DFT results

Within HSE06, KLaLiO5Ta in P4/nmm is found to have a calculated Eg^dir of 4.99 eV and a calculated band gap with SOC of 4.92 eV.

Within phonons alone in r2SCAN, at 300 K, Ag3Au2K in P6/mmm is found to have an electronic mean free path ℓ at room temperature calculated with r²SCAN of 21.8 nm.